interstitial F in a-InGaZnO4 at a reduced density of 4.75 g/cm³, charge -1, as a fluoride ion, with F bonded to Ga at 2.05 Å, In at 2.24 Å, In at 2.31 Å
functional: DFT-r2SCAN
remark: a learned potential made the glass
harmonic wavenumber of the highest localised defect vibration (host immobilised): 386 cm^-1
Bader charge on that F atom: -0.81 e

amorphous SiOCN with 11% H (modelled as Si40O40N18C10H14), reaction Si-C + H2O → Si-OH + H-C of one molecule with one Si-C bond, at one 1.98 Å bond picked for a low transition state and for a low product, with the attacked Si bonded to 2 O, 1 N and 1 C, and the leaving C to 2 H and 2 Si at angles of 97°, 109° and 140° to the bond, in the product
functional: r2SCAN+rVV10
remark: the glass is a bond-switching model
Bader effective charge of the Si being attacked: 3.23 e
Bader charge on the leaving C atom: -0.80 e
q_Bader(O of the molecule): -1.47 e
Bader effective charge of the H atom that undergoes transfer: 0.04 e

an O vacancy near the interface of amorphous Al2O3 on amorphous InGa3Zn2O8, 5.2 Å into the amorphous Al2O3 from interface 1
functional: TASK
remark: one site in one model; one charge is only metastable; a lower structure may be missing; the same calculation in HSE06 missed its lab check
trap energy E_T − E_V for the +2/+1 transition, with respect to the a-InGa3Zn2O8 valence band: 2.95 eV
trap energy E_T − E_V for the +2/0 transition, with respect to the a-InGa3Zn2O8 valence band: 3.05 eV

amorphous SiO2 surface with an OH density of 4.1 nm⁻², reaction [CH3O3S]* + Hf(NMe2)4 → NMe2* + [CH3O3S]Hf(NMe2)3 (Hf(NMe2)4 = tetrakis(dimethylamido)hafnium) at a full inhibitor layer of methanesulfonic acid (bound by MeSO3H + OH* → CH3SO3* + H2O; 3.4 per nm²), less one molecule per cell,, 1.45 nm² cell
functional: r2SCAN+rVV10
remark: an unconfirmed saddle; one patch of a glass that a learned potential made; the slab has a lower form
reacting Hf-O distance at the transition state: 3.52 angstrom
reacting N-Si distance at the transition state: 2.97 angstrom
reacting Hf-N distance at the transition state: 2.13 angstrom
reacting O-Si distance at the transition state: 1.67 angstrom